Simulation summary

According to hybrid DFT (HSE06), V_Ga in CuAu-I ordered InGaAs2 (chemically ordered alloy, most stable configuration at every charge state) (remark: a charge isn't stable at this strain; not checked against measurements) has an ε(-2/-3) − E_VBM at ΔV/V = +1.5% (hydrostatic) of 0.547 eV and a (-2/-3) charge transition level above the VBM at +2% biaxial strain in the (001) plane of 0.596 eV.

According to r2SCAN ΔSCF on r2SCAN+rVV10 geometries, an F atom (bonded to Si, and to Al of the surface) of intact adsorbed SiMe3F on a-Al2O3 (7.2 OH/nm²) (surface coverage 0.90 nm⁻²) (remark: not checked against measurements; one small patch, and a learned potential made the glass; the surface is metastable, as it has a lower form) has a core-level F 1s binding-energy shift (relative to F bonded to Si in gaseous SiMe3F) of 0.84 eV, an initial-state part of the F 1s shift (relative to F bonded to Si in gaseous SiMe3F) of 1.99 eV and a final-state (screening) part of the F 1s shift (relative to F bonded to Si in gaseous SiMe3F) of -1.15 eV.

According to r2SCAN+rVV10, tetragonal (P42/nmc) Hf0.5Zr0.5O2 with Gd on 12.5% of the cation sites and compensating vacancies on 3.12% of the O sites (clamped to the polar phase's (001) plane at 0% biaxial strain, in its own lowest orientation, one quasi-random Hf14Zr14Gd4O62 cell) (remark: the tetragonal cell is distorted, and is tetragonal only on average) has a cell volume divided by the number of cation sites of 34.19 Å^3 and a mean in-plane stress (tensile positive) of 2.4 GPa.

According to DFT (r2SCAN), an O atom (bonded to 1 In, 1 Ga and 1 Zn; 3.99 Å from the defect) at an O vacancy (charge 0; the missing O was bonded to 1 In, 1 Ga and 1 Zn; nearest metals Ga at 1.5 Å, Zn at 1.7 Å, In at 2.3 Å, Zn at 3.0 Å and Zn at 3.2 Å) in low-density a-InGaZnO4 model with ρ = 5.24 g·cm⁻³ (remark: not checked against measurements; a learned potential made the glass; the structure isn't a minimum in HSE06; with the core hole its sign may differ) has an initial-state contribution to the O 1s binding energy shift from the average over O atoms in the defect-free film of -0.17 eV and an initial-state O 1s core-level binding energy shift relative to the same atom in the defect-free structure of -0.06 eV.